DFT results

intermetallic NiAl (No. 141) / r2SCAN meta-GGA / a-axis length 3.467 Å / unit-cell edge length c 7.901 Å
intermetallic ZrIr$_{4}$Sn$_{6}$(001) surface (No. 121), 9.6 Å slab / r2SCAN meta-GGA / average nearest-neighbor distance 2.646 Å / slab thickness between the outermost nuclei 9.272 Å / shortest interatomic contact 2.573 Å
intermetallic IrRhZnAl (No. 216), point defect $\mathrm{Pt_{Rh}}$, 1 out of 8 / r2SCAN+rVV10 (remark: doubtful) / substitutional energy -0.22 eV
hafnium zirconium niobium sulfide Hf$_{2}$Zr$_{2}$NbS$_{10}$ (No. 164) / HSE06+D3(BJ) / near-Fermi-level density of states (DOS, window half-width ≈ 0.4 eV) 0.144 states/eV per atom
NiIr2Si2 (C2/m) / r2SCAN meta-GGA / Debye temperature derived from elastic moduli 279.5 K
Si$_{8}$CGe$_{7}$ (No. 8), neutral point defect $\mathrm{v_{Si}}$ (site 5 of 6), relative to the pure elements, supercell of 32 atoms / vdW-DF3-opt2 (remark: doubtful: it includes the strain energy of another functional's geometry) / formation energy 2.02 eV
intermetallic MgNi$_{2}$Cu$_{3}$ (No. 191), point defect $\mathrm{Li_{Mg}}$, 1 out of 6 / SevenNet-0 (machine-learned potential) / substitutional energy 0.71 eV
intermetallic Pt$_{3}$Sn$_{4}$ (No. 12) / PET-OMat-S (machine-learned potential) (remark: without LO-TO splitting) / ω$_{max}$(Γ) 189 cm-1
HgZnSeTe(11$\bar{2}$0) surface (No. 156), 10.7 Å slab / r2SCAN meta-GGA / average nearest-neighbor distance 2.580 Å / slab thickness between the outermost nuclei 9.753 Å / shortest interatomic contact 2.400 Å
intermetallic CaIrGaAl(001) surface (No. 12), 7.1 Å slab / r2SCAN meta-GGA / average nearest-neighbor distance 2.557 Å / slab thickness between the outermost nuclei 6.043 Å / shortest interatomic contact 2.431 Å
Ca$_{4}$Pd$_{4}$As$_{3}$P (No. 42) / PET-OMat-S (machine-learned potential) / transverse sound velocity v$_{t}$ of the polycrystalline aggregate 2.040 km/s / Debye temperature derived from elastic moduli 245.3 K
Cd6ZnSe3Te4 (Cm) / LAK (remark: doubtful: it includes the strain energy of another functional's geometry) / formation energy from the elements -0.69 eV atom⁻¹
Nb3V3C4 (Amm2) / PET-MAD-S 1.6 (machine-learned potential) / Voigt–Reuss–Hill shear modulus 85.43 GPa / Young's modulus (Voigt–Reuss–Hill average) 232.4 GPa / highest Γ-point phonon frequency of the simulation cell 627.9 cm-1 / energy of mixing ΔE$_{mix}$ (reference states: Nb$_{3}$C$_{2}$ and V$_{3}$C$_{2}$, both in space group P4/mbm) 118.5 meV per atom / polycrystalline Poisson's ratio ν (Hill average) 0.360 / longitudinal wave velocity of the polycrystalline aggregate 7.290 km/s
intermetallic Ta$_{3}$Mo$_{4}$(101) surface (No. 139), 9.5 Å slab / DFT (PBEsol) / WF 3.87 eV
MgIrP (Pnma), (100) surface, 12.7 Å film / r2SCAN meta-GGA (remark: doubtful) / near-Fermi-level density of states (DOS, window half-width ≈ 0.2 eV) 0.375 states/eV per atom
lanthanum scandium palladium silicide La$_{2}$ScPd$_{4}$Si$_{3}$ (No. 21), point defect $\mathrm{As_{Si}}$ (5-fold site), 1 out of 9 / r2SCAN meta-GGA / a-axis length 6.073 Å / unit cell dimension b 6.095 Å / unit-cell edge length c 10.49 Å / mean dopant–neighbour distance over the 5 closest atoms 2.638 Å / relative change in mean atomic volume 0.667 %
titanium vanadium tin sulfide TiVSnS$_{6}$ (No. 146), two-dimensional crystal, thickness 1 layer / r2SCAN+rVV10 (remark: doubtful) / WF 5.92 eV
Rh2AsSb (P21/c), Bi substituting for As, 25% Bi / r2SCAN+SOC / near-Fermi-level density of states (DOS, window half-width ≈ 0.4 eV) 0.440 states/eV per atom
La4IrPdTe2 (P2/m), neutral Te-on-Ir antisite, 32-atom cell / r2SCAN meta-GGA / mean outward displacement of first-shell atoms from the defect site 0.278 Å / largest host-atom relaxation distance 0.294 Å
Li2TeI6, sheet / WC / ionization potential 6.38 eV
hafnium molybdenum chromium nitride HfMo$_{2}$CrN$_{4}$ (No. 6), neutral point defect $\mathrm{Cr_{Hf}}$ (site 2 of 2), relative to the pure elements, supercell of 32 atoms / DFT (PBEsol) / formation energy 1.25 eV
In2S3 (R-3c), Bi substituting for In, 1 in 16 / DD-RSH-CAM / calculated max. energy gap near E$_{F}$ 1.435 eV / calculated E$_{gap}$ (HOMO-LUMO) 1.435 eV; vs lab value: undoped In2S3 (β, I41/amd): band gap 2.0 eV
intermetallic WMo$_{5}$Co$_{7}$ (No. 160), point defect $\mathrm{Nb_{W}}$, 1 out of 4 / DFT (PBEsol) / near-Fermi-level density of states (DOS, window half-width ≈ 0.4 eV) 1.168 states/eV per atom / spin polarisation in the vicinity of the Fermi level -3.99 % / maximum site-projected spin moment 0.895 Bohr magnetons
CdAlSbS (No. 160) / DFT (PBEsol) / V/N 26.8 Å3/atom